Simulation summary

amorphous InGaZnO_x (In/Ga/Zn molar ratio 1/4/1), Ga atom (with a share of the trapped electrons; neighbours O at 1.85, 1.86 and 1.89 Å; nearest metal In at 2.53 Å; 3.61 Å from the defect) at interstitial H (charge -1; as a hydroxyl; nearest metals Ga at 2.5 Å, Ga at 2.7 Å, In at 2.7 Å, In at 2.7 Å and Zn at 2.8 Å) by HSE06 on r²SCAN geometries (remark: such values missed their lab check; a learned potential made the glass; metals trap two of the electrons, and in HSE06 such forms are almost never as stable as charge +1; includes a lasting rearrangement of the glass) -> quadrupole coupling C_Q of ⁷¹Ga -11.0 MHz, field-gradient asymmetry η 0.64
amorphous In-Ga oxide (In:Ga = 1:2), Ga atom (bonded to 4 O; to 5 O without the defect; 2.30 Å from the defect) at an O vacancy with one H 4.3 Å away (charge +1; as H on metal; the missing O was bonded to 1 In and 2 Ga; the metals nearest to the vacant site are Ga at 1.9 Å, In at 2.0 Å, Ga at 2.3 Å, In at 2.9 Å and Ga at 3.5 Å) by r2SCAN meta-GGA (remark: such values missed their lab check; a learned potential made the glass) -> quadrupole coupling C_Q of ⁷¹Ga 29.5 MHz, field-gradient asymmetry η 0.16
amorphous Ga2O3, Ga atom (neighbours O at 1.90, 1.90, 1.93, 2.01 and 2.03 Å; nearest metal Ga at 2.86 Å; 3.57 Å from the defect) at an O vacancy (charge +2; the missing O was bonded to 3 Ga; nearest metals Ga at 1.4 Å, Ga at 2.0 Å, Ga at 2.3 Å, Ga at 2.7 Å and Ga at 3.3 Å) by LAK on r²SCAN geometries (remark: such values missed their lab check; a learned potential made the glass) -> quadrupole coupling C_Q of ⁷¹Ga -18.0 MHz, field-gradient asymmetry η 0.87
amorphous Ga-Zn oxide (Ga:Zn = 2:1), Ga atom (bonded to 5 O at 1.88 to 2.03 Å), defect-free, quenched sample 3 by HSE06 on r²SCAN geometries (remark: such values missed their lab check; a learned potential made the glass; the sign means little, as η is near 1) -> quadrupole coupling C_Q of ⁷¹Ga -14.0 MHz
amorphous InGaO_x (In/Ga = 1/5), Ga atom (bonded to 4 O; 3.65 Å from the defect) at an O vacancy (charge 0; the missing O was bonded to 3 Ga; nearest metals Ga at 1.5 Å, Ga at 1.7 Å, Ga at 1.9 Å, Ga at 3.6 Å and Ga at 3.6 Å) by r2SCAN meta-GGA (remark: such values missed their lab check; a learned potential made the glass) -> quadrupole coupling C_Q of ⁷¹Ga 18.3 MHz, field-gradient asymmetry η 0.52
amorphous GaZnO_x (Ga/Zn = 5/1), Ga atom (bonded to 5 O at 1.85 to 2.05 Å), defect-free, melt-quenched sample 5 by HSE06 on r²SCAN geometries (remark: such values missed their lab check; a learned potential made the glass) -> quadrupole coupling C_Q of ⁷¹Ga -18.4 MHz
amorphous InGaZnO_x (In/Ga/Zn molar ratio 2/3/1), Ga atom (bonded to 4 O; 3.73 Å from the defect) at an O vacancy holding one H (charge +1; as H on metal; the missing O was bonded to 1 In and 2 Ga; nearest metals Ga at 1.6 Å, In at 2.5 Å, Ga at 2.8 Å, Ga at 2.8 Å and In at 3.2 Å) by LAK on r²SCAN geometries (remark: such values missed their lab check; a learned potential made the glass; includes a lasting rearrangement of the glass) -> quadrupole coupling C_Q of ⁷¹Ga -7.7 MHz
amorphous In-Ga-Zn oxide (In:Ga:Zn = 3:2:1), Ga atom (bonded to 4 O; 3.29 Å from the defect) at interstitial H (charge -1; as a hydroxyl; nearest metals Ga at 2.4 Å, Ga at 2.5 Å, In at 2.6 Å, In at 2.9 Å and Ga at 3.3 Å) by LAK on r²SCAN geometries (remark: such values missed their lab check; a learned potential made the glass; metals trap two of the electrons, and in HSE06 such forms are almost never as stable as charge +1) -> quadrupole coupling C_Q of ⁷¹Ga -9.3 MHz